Simulation summary

Crystal; Space group; Method; Remark; Alloy formation enthalpy from the P3̄1m parent compounds Nb₂N and Ta₂N [meV atom⁻¹]
Ta5NbN3; Cm; DFT (PBE); doubtful: it includes the strain energy of another functional's geometry; -3.353
TaNbN; P1; SCAN; doubtful: it includes the strain energy of another functional's geometry; -4.363